DFT results

r2SCAN+rVV10 run on NO adsorbed on hydroxylated α-cristobalite SiO₂(101) with 4.9 single Si–OH groups per nm², adsorbed as the whole molecule, 0.61 per square nanometre finished: deformation energy of the surface = 0.02 eV, deformation energy of the adsorbate = 0.00 eV, interaction energy of the deformed adsorbate and surface = -0.23 eV, nonlocal dispersion term of the adsorption energy = -0.09 eV, zero-point energy change on adsorption = 0.02 eV, highest harmonic wavenumber of the adsorbate = 1964 cm-1